DFT results

Task: estimate the DFT (r2SCAN) result for BaAg₃In₂ (No. 63).
Answer: nearest-neighbour Ag–In distance 2.80 Å, shortest Ag–Ag bond length 2.81 Å and nearest-neighbour Ba–Ag distance 3.51 Å

Task: estimate the r²SCAN+U result for ZnFeSnF6 (C2).
Answer: nearest-neighbour Fe–F distance 1.98 Å, nearest-neighbour Zn–F distance 2.01 Å and nearest-neighbour Sn–F distance 2.26 Å

Task: estimate the r²SCAN+U+rVV10 result for Mn₅O₉F (No. 1).
Answer: nearest-neighbour Mn–O distance 1.84 Å and nearest-neighbour Mn–F distance 1.98 Å

Q: What does DFT (r2SCAN) give for MnAu₁₄Zn (No. 38)?
A: The nearest-neighbour Au–Zn distance is 2.78 Å, the nearest-neighbour Mn–Au distance is 2.79 Å and the shortest Au–Au bond length is 2.85 Å.

Task: estimate the r²SCAN+rVV10 result for RbTaTe₃ (No. 194).
Answer: nearest-neighbour Ta–Te distance 2.79 Å and nearest-neighbour Rb–Te distance 3.88 Å

Task: estimate the DFT (r2SCAN) result for LaCoAg (No. 12).
Answer: shortest Co–Co bond length 2.26 Å, nearest-neighbour Co–Ag distance 2.64 Å and nearest-neighbour La–Co distance 2.67 Å

Q: What does r²SCAN+rVV10 give for Na₃UTe₄ (No. 13)?
A: The nearest-neighbour U–Te distance is 2.92 Å and the nearest-neighbour Na–Te distance is 3.11 Å.

Task: estimate the DFT (r2SCAN) result for MgAg₃In (No. 14).
Answer: shortest Ag–Ag bond length 2.72 Å, nearest-neighbour Mg–Ag distance 2.82 Å and nearest-neighbour Ag–In distance 2.88 Å

Q: What does DFT (r2SCAN) give for La₄YMg (No. 123)?
A: The nearest-neighbour La–Mg distance is 3.46 Å, the shortest La–La bond length is 3.71 Å and the nearest-neighbour La–Y distance is 3.73 Å.

Q: What does r²SCAN+rVV10 give for K₂HfCl₈ (No. 12)?
A: The shortest Cl–Cl bond length is 2.05 Å, the nearest-neighbour Hf–Cl distance is 2.45 Å and the nearest-neighbour K–Cl distance is 3.04 Å.

Task: estimate the DFT (r2SCAN) result for FeTa₄S₈ (No. 194).
Answer: nearest-neighbour Ta–S distance 2.44 Å and nearest-neighbour Fe–S distance 2.46 Å

Task: estimate the DFT (r2SCAN) result for Mn₃Rh₅ (No. 38).
Answer: nearest-neighbour Mn–Rh distance 2.65 Å and shortest Rh–Rh bond length 2.66 Å